DFT results

* PbSiGe2 in P-4m2, no. 115, gallium-on-silicon substitution (Ga(Si)), 1 out of 8: DFT-LDA (remark: doubtful) density of states N(E) averaged over approximately E_F ± 0.4 eV 0.164 states/eV per atom
* NbHfV2O8 in C222: GGA-PBEsol density of states N(E) averaged over approximately E_F ± 0.4 eV 0.464 states/eV per atom, spin polarization near the Fermi level 95.80 %, largest atomic spin magnetic moment 1.417 μB
* Ti3V2Si3 in P63/mcm, no. 193, neutral vanadium vacancy (Vac(V)), 32 atoms/cell: r²SCAN density of states N(E) averaged over approximately E_F ± 0.4 eV 0.623 states/eV per atom
* ZrBr3 in P63/mcm, no. 193: PBE+D3(BJ) (remark: doubtful) density of states N(E) averaged over approximately E_F ± 0.4 eV 0.331 states/eV per atom